First-principles data

Si: the Si(001) surface with 2 Sn and 2 H added, structure 6077a4 / our DFT code (PBEsol) / E − E_start: -0.63 eV
MgIBr in P-3m1 / DD-RSH-CAM with spin-orbit coupling / computed bandgap: 5.06 eV
F–Si–CH2–Si–NH2 dimers at −1% strain / VASP (PBE, half hole) / N 1s BE shift: -0.45 eV
LiSr2Cu3Se4 in Pmc21, interstitial H / the study of a defect (r2SCAN+rVV10, against HSE06's band edges) / defect formation energy of interstitial hydrogen in the +1 charge state for EF at the top of the valence band: 1.47 eV / defect formation energy at mid-gap under the most favorable growth conditions: 1.89 eV
PbBrF in P4/nmm / HSE06 / computed bandgap: 3.51 eV
LiBe4AlN4 in P2/m / r2SCAN / mean atomic volume: 7.0 Å3/atom
WTeSe in P-3m1 / r2SCAN+D4 / formation enthalpy: -0.32 eV/atom
half-Heusler LuNiSb in F-43m / r2SCAN / formation energy E_f of the most favorable swap defect between two different elements: 6.70 eV